Within PBEsol, CoZn<sub>6</sub>Pd intermetallic [P4/mmm, tetragonal] (external pressure of 5 GPa) is found to have a density of states within about 0.2 eV of the Fermi energy of 0.487 states/eV per atom.
Within LAK, Ag2Sb2SeS5 [Cm] (at 6 GPa) is found to have a density of states within about 0.2 eV of the Fermi energy of 0.493 states/eV per atom.
MgZr<sub>3</sub>As (magnesium zirconium arsenide) [Pm-3m, cubic] was studied in vdW-DF-cx, where its lowest zone-center optical phonon frequency (negative if imaginary) equals -78.47 cm⁻¹.
C10H18 [P21/c] (at 1 GPa) was studied in DD-r²SCANH, where its calculated minimum direct energy gap equals 9.664 eV.
Within EAM (force field), Cu<sub>4</sub>Ni intermetallic [I4/mmm, tetragonal] is found to have a lowest zone-center optical phonon frequency (negative if imaginary) of 104.4 cm⁻¹.
ZrSeTe [P63mc] was studied in HSE06+D3(BJ) (remark: doubtful), where its calculated minimum direct energy gap equals 0.994 eV.
C6Cl4O2 [P21/c] (-0.75% biaxial strain in the (001) plane) was studied in DSH, where its calculated E<sub>g</sub> equals 4.3 eV.
Within LDA (VWN), palladium(II) selenide [P6<sub>3</sub>/mmc, hexagonal] is found to have a calculated E<sub>g</sub> of 0.0 eV. In experiments on PdSe (P42/m), the band gap is 0.2 eV (thermal gap).
TaW<sub>2</sub>Ti<sub>4</sub>Cr<sub>2</sub> intermetallic [C2/m, monoclinic] was studied in PBEsol, where its lowest zone-center optical phonon frequency (negative if imaginary) equals 113.1 cm⁻¹.
Within r2SCAN, Nb<sub>3</sub>Si<sub>2</sub> (niobium silicide) [P4/mbm, tetragonal] (+0.8% (100) biaxial strain) is found to have a volume of 16 Å³ per atom.
Within MACE-MPA-0 (machine-learned potential), MnZn<sub>3</sub>Pt<sub>12</sub> intermetallic [Im-3m, cubic] is found to have an isotropic shear modulus μ (Hill approximation) of 70.24 GPa, a Young's modulus (Voigt–Reuss–Hill average) of 189.4 GPa, an elastic stiffness constant C<sub>11</sub> of 266.5 GPa, an elastic stiffness constant C<sub>12</sub> of 179.0 GPa, an elastic stiffness constant C<sub>44</sub> of 96.50 GPa and a Poisson's ratio (Voigt–Reuss–Hill average) of 0.348.
La<sub>3</sub>TiAl<sub>2</sub>O<sub>9</sub> (lanthanum titanium aluminum oxide) [P-3m1, trigonal] (external pressure of 6 GPa) was studied in HSE06, where its maximum local spin moment equals 0.810 Bohr magnetons.
Within PBEsol, Sc<sub>2</sub>CrNi<sub>9</sub> intermetallic [P4/mmm, tetragonal] (ε = +1.5% along [001], all other strain components zero) is found to have an average distance from each atom to its closest neighbor of 2.491 Å, a shortest Ni nearest-neighbour distance of 2.443 Å and a distance from nickel to the furthest atom in its first coordination sphere of 2.671 Å.
Within PBEsol, Ti<sub>3</sub>Co<sub>7</sub> intermetallic [C2/m, monoclinic] (external pressure of 10 GPa) is found to have a volume of 11 Å³ per atom.
Zr<sub>5</sub>Cu<sub>2</sub>Al intermetallic [I4/mmm, tetragonal] was studied in PET-OMat-S (machine-learned potential), where its bulk modulus K equals 101 GPa.
CdHg3S2Te2 [R3m] was studied in r2SCAN, where its lattice constant a equals 4.422 Å, its c lattice constant equals 43.41 Å, its crystal density equals 7.004 g/cm^3, its average distance from each atom to its closest neighbor equals 2.659 Å, its shortest Hg nearest-neighbour distance equals 2.548 Å and its distance from mercury to the furthest atom in its first coordination sphere equals 2.844 Å.